Calculated properties

tetragonal LaNNiSi in P4/nmm, neutral La monovacancy, supercell size: 32 atoms, reference: pure elements by rMS-RPBEl (remark: doubtful: it includes the strain energy of another functional's geometry) → formation enthalpy 4.56 eV
hexagonal Au4CuSn3 in P-6m2, neutral Cu antisite on the Sn site (site 1 of 2), supercell size: 32 atoms, reference: pure elements by DFT (PBEsol) (remark: doubtful) → formation enthalpy 0.92 eV
orthorhombic Cd4SSe3 in Amm2, neutral Se self-interstitial, supercell size: 32 atoms, reference: pure elements by PET-MAD-S 1.6 (machine-learned potential) → formation enthalpy 1.42 eV
monoclinic CdHg5Se2Te4 in Cm, neutral Te antisite on the Se site (next to 4 Hg), supercell size: 36 atoms, reference: pure elements by DFT (PBEsol) → formation enthalpy 0.09 eV
trigonal Mo3SSe7W in P3m1, neutral Se monovacancy (site 2 of 7), supercell size: 36 atoms, reference: pure elements by DFT (r2SCAN) (remark: doubtful: it includes the strain energy of another functional's geometry) → formation enthalpy 2.98 eV
La2Ir4RhGe3 in P-4m2, neutral La-on-Ir antisite (site 3 of 3), 30-atom cell, from the pure elements by DFT (PBEsol) → formation enthalpy 1.56 eV
orthorhombic Co2GeNSr in Cmcm, neutral Co antisite on the Ge site, supercell size: 30 atoms, reference: pure elements by PET-OMat-S (machine-learned potential) → formation enthalpy 2.25 eV
rhombohedral Cs3CuRb2Sb2 in R-3m, neutral Cs monovacancy (next to 2 Cs, 6 Rb and 6 Sb), supercell size: 32 atoms, reference: pure elements by PBEsol+D3 (remark: doubtful: it includes the strain energy of another functional's geometry) → formation enthalpy 1.39 eV